Simulation summary

## oxidative addition reaction Rh(Me-amd)(CO)(g) + HCl(g) → RhH(Me-amd)Cl(CO)(g), Me-amd: N,N'-dimethylacetamidinate
ωB97X-D3(BJ) results
Hirshfeld charge on Rh in the product: 0.40 e

## the reaction CH3CH2OH* + O* → CH3CH2O* + OH* on Mo(110)
rev-vdW-DF2 results
remark: not checked against measurements
reaction energy with each species adsorbed separately: -0.49 eV

## cleavage of C₂H₄* into 2 CH₂* on Si-terminated MoSi₂(112) in its tetragonal phase
rev-vdW-DF2 results
remark: this method missed its lab check
activation energy (E_a) relative to the adsorbed reactant state: 1.62 eV
transition-state energy relative to the gas-phase reactant: 0.30 eV

## gas-phase dissociative ionization e⁻ + Me2NNH2 → CH3NNH2 + CH3⁺ + 2 e⁻, parent molecule: 1,1-dimethylhydrazine
PBE0-D3(BJ)//ωB97X-D3(BJ) results
thermodynamic threshold energy at 0 K: 12.53 eV

## hydroxylated m-HfO₂(1̄11) slab with 2.3 singly coordinated and 2.3 bridge-bonded OH groups per nm² of surface, surface O atom (bonded to 2 Hf, and to Hf of the adsorbate; 0.7 Å below the adsorbate-free surface's top heavy atom) beside the adsorbed product of the step (O)2Hf(C5H5)(NMe2)* + H2O → (O)2Hf(C5H5)(OH)* + HNMe2 (earlier: HfCp(NMe2)3 binds at O-H and loses NMe2 as HNMe2, then the grafted group loses NMe2 as HNMe2 to another O-H), coverage = 0.76/nm2
r2SCAN on r2SCAN+rVV10 geometries results
remark: the product may have lower forms
ground-state Bader charge of O: -1.30 e
Bader charge of O with the core hole (hole charge included): -0.79 e

## gaseous ReS2, name: rhenium disulfide
binary-encounter-Bethe (BEB) theory on Hartree-Fock orbitals with an ωB97M-V threshold results
remark: not checked against measurements; Hartree-Fock's electronic state may differ from DFT's
10 eV total electron ionisation (EI) cross-section: 0.218 Å²
12 eV total electron ionisation (EI) cross-section: 0.930 Å²
15 eV total electron ionisation (EI) cross-section: 2.74 Å²
20 eV total electron ionisation (EI) cross-section: 5.73 Å²
30 eV total electron ionisation (EI) cross-section: 9.20 Å²
50 eV total electron ionisation (EI) cross-section: 11.5 Å²

## H–Si(100)(2×1) with one Si–H bond per dimer atom, band of the skeletal bend at N bonded to two C and Hf (mixed with the skeletal bend at Hf bonded to three N and Si; Hf-N stretch of N bonded to two C and Hf; the lower in wavenumber of 2 such; one mode per cell) at the reacting site after the step Si-H* + Hf(NEtMe)4 → Si-Hf(NEtMe)3* + HNEtMe, 1.2 nm² per periodic cell
r2SCAN+rVV10 results
remark: the product may have lower forms
wave number (harmonic): 387 cm⁻¹
harmonic frequency with H replaced by D: 345 cm⁻¹

## Ag2ScAl (Fm-3m)
DFT-PBEsol results
remark: not checked against measurements
total Fermi surface area, summed over both spins: 22.5 Å⁻²
Fermi velocity averaged over the Fermi surface: 6.53 ×10⁵ m/s
N(E_F): 0.404 states/(eV atom)

## aqueous-phase rupture of the Si–Ge linkage in Si(GeH₃)(OH)₂-GeH₃, a cluster mimicking SiGe, by a pair of HF molecules, 3 extra explicit H2O, [preassociated etchant] = 1 M, associative mechanism
ωB97M-V/SMD//B3LYP-D4 results
remark: this method missed its lab check
electronic energy of the reactant complex relative to the isolated reactants: -34.5 kJ mol⁻¹
ΔE_elec of TS1 (Si-F formation) vs. separated reactants: -8.4 kJ mol⁻¹
electronic energy of INT1 (adduct) relative to the isolated reactants: -23.9 kJ mol⁻¹
relative electronic energy of TS2 (Si-Ge scission, separated reactants as zero): -1.7 kJ mol⁻¹
ΔE_elec of INT2 (bond broken, new group on the center) vs. separated reactants: -12.0 kJ mol⁻¹
electronic energy of TS3 (2 H transfers) relative to the separated reactants: 0.5 kJ mol⁻¹

## CF₂ on the siloxane-terminated α-quartz SiO₂(0001) surface, molecular adsorbate, areal density 0.70 nm⁻²
ωB97M-V//r2SCAN+rVV10 results
remark: not checked against measurements
adsorption energy (negative if bound): -0.19 eV

## amorphous InGaZnO₄ with a low mass density of 4.75 g cm⁻³, In atom (bonded to 4 O at 2.01 to 2.10 Å), defect-free, melt-quenched sample 8
r2SCAN with semicore states results
remark: such values missed their lab check, which had only other elements; a learned potential made the glass
quadrupole coupling constant C_Q of ¹¹⁵In: -129 MHz

## amorphous In-Zn oxide (In:Zn = 2:1), Zn atom (bonded to 4 O; to 5 O without the defect; 3.62 Å from the defect) at interstitial H (charge -1; as H on metal; nearest metals Zn at 1.6 Å, In at 2.1 Å, In at 3.1 Å, In at 3.6 Å and Zn at 3.6 Å)
DFT-r2SCAN results
remark: such values missed their lab check; a learned potential made the glass; usually not the lowest form at this charge
⁶⁷Zn quadrupole coupling constant (C_Q): 31.3 MHz
quadrupole asymmetry parameter η: 0.47

## amorphous Si₃N₄ with 4.3 NH₂ and 4.3 NH per 100 Å² of surface, reaction N-H* + Ge2H6 → N-GeH2(GeH3)* + H2, in-plane cell area 1.16 nm²
r2SCAN+rVV10 results
remark: one patch of a glass that a learned potential made; the slab has a lower form
H-H separation at the saddle point (bond formed in the reaction): 1.76 Å
d_TS(Ge–N) of the bond formed in the reaction: 1.95 Å
d_TS(N–H) of the bond cleaved in the reaction: 1.03 Å
d_TS(Ge–H) of the bond cleaved in the reaction: 2.26 Å
TS imaginary frequency (lower bound): 226 cm⁻¹

## cleavage of hydrogen from surface-bound CH₃NCCH₂, with CH₂CNCH₂ and H both staying adsorbed, on CoSi₂(111) terminated by silicon
optB88-vdW//rev-vdW-DF2 results
remark: not checked against measurements
reaction energy with each species adsorbed separately: 1.05 eV

## an interstitial O2 molecule in amorphous Ga-Zn oxide (Ga:Zn = 1:1), at a site beside a void where it rests at charge 0 as a triplet O2 molecule, with O bonded to no metal, and O bonded to no metal
DFT-HSE06 results
remark: a learned potential made the glass; not checked against measurements, and a related check on crystals missed; one site in one model
defect correlation energy U_eff: 0.17 eV

## cation-deficient wurtzite Al₀.₆₇Sc₀.₃₃N with 2.08% of cation sites vacant to compensate Ge on 6.25% of cation sites, zero external stress, single Al₂₈Sc₁₆Ge₃N₄₈ SQS cell, concerted ferroelectric switching via layered hexagonal geometry
HSE06 on r2SCAN+rVV10 geometries results
remark: not checked against measurements
switching barrier E_b: 102.3 meV per formula unit